Simulation summary

NiCp2 adsorbed on hydroxylated monoclinic ZrO2(-111), with 4.5 bridging OH per nm², adsorbed without dissociation, 0.75/nm² by r2SCAN+rVV10 → minimum C-Zr distance between adsorbate C and surface Zr 2.86 angstrom, largest change in Ni–C bond distance upon adsorption -0.013 angstrom, largest C-C bond length change upon adsorption 0.010 angstrom
MeCp adsorbed on Si-terminated ZrSi2(021) (axes c < a < b) by rev-vdW-DF2 → nearest surface Zr distance from adsorbate C 2.80 angstrom, nearest surface Si distance from adsorbate C 1.98 angstrom, largest C-C bond length inside the adsorbate 1.49 angstrom